First-principles data

crystal & system & theory & remark & isotropic component of the ¹⁷⁷Hf hyperfine tensor [MHz] & b(¹⁷⁷Hf) in A∥ = a + 2b [MHz] \\
\hline
monoclinic hafnium oxide & vacant hafnium site (Va_Hf), charge -3, spin 1/2, about C1 symmetry, nucleus: Hf with 7 O at 2.05 to 2.25 Å, 4.05 Å from the atom with the most spin & r2SCAN on HSE06 geometries & this charge is never the stable one; the isotropic part lacks core polarization & 11.3 & 2.74 \\